DFT results

Q: What does DFT (PBEsol) give for Ba₂PtFeZn₆ (space group Fm3̄m, no. 225)?
A: The V/N is 21.8 Å³/atom.

Task: estimate the PET-MAD-S 1.6 (machine-learned potential) result for CsKTl₂Pb₂ (space group P4mm, no. 99).
Answer: lowest ω_opt(Γ) (< 0 if imaginary) 35.16 cm-1

Q: What does revTPSS give for Na₂SrMnP₂O₈ (space group P3̄m1, no. 164) (keeping the Na₂BaMnP₂O₈ lattice)?
A: The total magnetic moment per atom is 0.36 μB/atom.

Task: estimate the BEEF-vdW result for HfSn₄S₈Se₂ (space group C2/m, no. 12) (remark: doubtful: it includes the strain energy of another functional's geometry).
Answer: formation energy per atom -0.60 eV per atom

Q: What does DFT (PBEsol) give for Mn₂NiIn₃ (space group P4/mmm, no. 123)?
A: The V/N is 16.0 Å³/atom.

Q: What does MACE-MPA-0 (machine-learned potential) give for KCd₂Mg₂As₃ (space group R3̄m, no. 166) (remark: without LO-TO splitting)?
A: The highest optical phonon frequency at Γ is 236 cm-1.

Q: What does DFT (PBEsol) give for chalcopyrite CuInS2 (space group I-42d) (+1% uniaxial strain along [100])?
A: The lattice parameter c is 11.01 Å, the crystallographic density Dx is 4.835 g/cm^3, the average nearest-neighbor distance is 2.336 Å, the shortest Cu nearest-neighbour distance is 2.285 Å, the maximum first-shell bond length around copper is 2.286 Å and the strain averaged over the two transverse directions is -0.398 %.
Experimentally, unstrained CuInS2 (chalcopyrite, I-42d) has a = 5.528, c = 11.08 Å (298 K). Experimentally, unstrained CuInS2 (roquesite, I-42d) has a density of 4.78 g/cm³ (calculated from cell, X-ray cell).

Task: estimate the HSE06+BSE result for KTlBa₂Br₆ (space group R3, no. 146).
Answer: binding energy Eb of the lowest-energy direct exciton 1.057 eV, excitation energy of the lowest-lying bright excitonic state 4.186 eV and refractive index at 589 nm including excitonic effects 1.981

Task: estimate the DFT-LDA result for TaRuSi (space group Pnma, no. 62).
Answer: electronic DOS in a window of about ±0.4 eV centered on the Fermi energy 0.612 states/eV per atom

Q: What does WC give for La6TiNbBi10 (space group P-31m) (+1% biaxial strain in the (0001) plane)?
A: The electronic DOS in a window of about ±0.4 eV centered on the Fermi energy is 0.616 states/eV per atom.

Task: estimate the r2SCAN meta-GGA result for Zn₂SnSiAs₄ (space group I4̄, no. 82).
Answer: formation energy per atom -0.27 eV per atom

Q: What does HSE06 hybrid DFT give for LiZrPtIn (space group P4/nmm, no. 129)?
A: The electronic DOS in a window of about ±0.2 eV centered on the Fermi energy is 0.143 states/eV per atom.

Task: estimate the DFT-LDA result for HfTa₂Fe₃ (space group P4/mmm, no. 123).
Answer: V/N 13.8 Å³/atom

Q: What does HSE12s give for Ta7Ru (space group Im-3m)?
A: The bulk modulus is 219 GPa.

Task: estimate the EAM (force field) result for FeCu₂ (space group Fmmm, no. 69) (-0.75% (001) biaxial strain) (remark: not the ground state).
Answer: E_strained − E_unstrained 0.423 meV per atom and ⟨σ∥⟩ (tension positive) -0.786 GPa

Q: What does HSE06 hybrid DFT give for Li₂BeSiTe₄ (space group P1, no. 1) (+4.5% (001) biaxial strain)?
A: The calculated direct band gap is 1.337 eV and the hole effective mass (harmonic mean over directions) is 0.629 mₑ.